First-principles data

A surface Cu atom (bonded to 9 Cu, and to N of the adsorbate; 0.3 Å above the adsorbate-free surface's top heavy atom; one of 2 alike) beside intact adsorbed Ti(NMe2)4 on bare (111)-oriented copper surface (surface coverage 0.67 nm⁻²) was studied in r2SCAN+rVV10, where its shortest Cu-Cu bond distance equals 2.54 Å, its d$_{max}$(Cu–Cu) equals 2.70 Å and its d(Cu–N_ads) equals 2.14 Å.